{"compound": "HfSnPtSe6", "space_group": "R3", "method": "r2SCAN+D3(BJ)", "CBM effective mass [m_0]": 1.21}
{"compound": "L21 Ni2CuSn", "method": "SevenNet-0 (machine-learned potential)", "formation energy per atom [eV per atom]": -0.15}